{"compound": "GaInMgCa", "space_group": "F-43m", "method": "DFT (r2SCAN)", "density of states at the Fermi level [per eV per atom]": 0.22}
{"compound": "K2Mo2O11Se2", "space_group": "Pnma", "method": "DFT (r2SCAN)", "number of electrons in occupied 3p states per K atom": 6.0, "normalized first moment of the occupied K 3p projected density of states about the VBM [eV]": -10.87, "number of electrons in occupied 4d states per Mo atom": 3.4, "normalized first moment of the occupied Mo 4d projected density of states about the VBM [eV]": -4.04, "number of electrons in occupied 4p states per Se atom": 2.1, "normalized first moment of the occupied Se 4p projected density of states about the VBM [eV]": -4.50}
{"compound": "C10H8ClMnN3O2", "space_group": "P-1", "method": "r2SCAN+rVV10", "magnitude of the Cl quadrupole coupling constant [MHz]": 11.9, "highest pure quadrupole resonance frequency of chlorine [MHz]": 5.98}
{"compound": "GaNi2AgF8", "space_group": "Cmmm", "method": "r2SCAN+U", "max. atomic-sphere spin moment ms [μ_B]": 1.75}